Calculated properties

Crystal & Symmetry & Case & Method & Remark & Result & experiment \\
\hline
InGa4AlP6 & P3m1 & neutral Ga vacancy (site 2 of 4), 36-atom cell & PBEsol & doubtful & total spin moment per cell 0.123 μ_B; max. atomic spin moment ms 0.028 μ_B & - \\
Sn2GeCSi8 & Cm & - & PBE & doubtful: it includes the strain energy of another functional's geometry & formation energy per atom 0.33 eV atom⁻¹ & - \\
ordered VMo₀.₅W₀.₅O₄ & #1 & - & MACE-MPA-0 (machine-learned potential) & - & mean atomic volume 10.8 Å3/atom & - \\
Cd2ZnS3 & Imm2 & neutral Zn vacancy, 30-atom cell & r2SCAN+D4 & doubtful: the moment doesn't fit the electron count, so bands are partly filled on this k-mesh & total spin moment per cell 1.302 μ_B; max. atomic spin moment ms 0.172 μ_B & - \\
Cs₂Se₃ (cesium selenide) & #36 & (100) facet, film thickness 12.2 Å & PBE0@PBE & - & calculated energy band gap 2.47 eV & - \\
AgCd intermetallic & - & (112̄0) slab, ca. 8 Å thick, outermost silver exchanged for gold & PBEsol & - & vacuum work function 4.36 eV & - \\
MoSeTe & #186 & - & rev-vdW-DF2 & - & C13 12.94 GPa; C33 52.19 GPa; C44 19.21 GPa; Voigt-Reuss-Hill Poisson ratio ν_VRH 0.205 & - \\
cubic Laves phase SrPt₂ & - & - & r2SCAN & - & lattice parameter along the a axis 7.828 angstrom; calculated density 13.23 g cm⁻³; avg. NN distance rNN 2.927 angstrom; mean nearest-neighbour (NN) distance of platinum for a coordination number of 6 2.768 angstrom & a = 7.742 Å (Cu2Mg type (C15), X-ray diffraction), density = 13.65 g/cm³ (Cu2Mg type (C15)) \\